Calculated properties

1. the reaction Al(CH3CH(CH2)CH3)3* → Al(CH3CH(CH2)CH3)2* + CH3CH(CH2)CH3* on Al/Sc-terminated Al3Sc(111) precovered with 2.0 (MeCp) per nm², 2.03 nm² cell: optB88-vdW//rev-vdW-DF2 (remark: the same calculation in rev-vdW-DF2 missed its lab check on clean surfaces' barriers; the surface itself rearranges) E_a from the adsorbed reactant 0.38 eV
2. SiCl₃N(CH₃)₂* → SiCl₂N(CH₃)₂* + Cl* on the Si-terminated Mo₅Si₃(110) surface: RPBE//rev-vdW-DF2 (remark: the saddle is mainly another motion than the bond's breaking; the reactant is unbound in this method, so this means little) E_a from the adsorbed reactant 0.87 eV
3. the reaction AlI3* → AlI2* + I* on Al-terminated γ-TiAl(110) precovered with 8.8 Cl per nm², 1.37 nm² cell: rev-vdW-DF2 (remark: this method missed its lab check on clean surfaces' barriers; the surface itself rearranges; the layer rearranges into a higher form than its reference, and a lower one may exist; the layer has a lower arrangement that the search missed; the search may have missed a lower arrangement of the layer; may include a further rebuilding of the surface; the layer is metastable) E_a from the adsorbed reactant 0.60 eV
4. the reaction Ir(CH2CHCHCH2)(Cp)* → Ir(cyclo[CCHCHCHCH])(CH2CHCHCH2)* + H* on Ir(111) precovered with 5.6 CO per nm², 1.61 nm² cell: r2SCAN+rVV10//rev-vdW-DF2 (remark: the same calculation in rev-vdW-DF2 missed its lab check on clean surfaces' barriers; the barrier may be too low, as DFT didn't follow the whole path) E_a from the adsorbed reactant 0.27 eV, ΔE_a,app (covered − clean), with gas-phase reference states -0.07 eV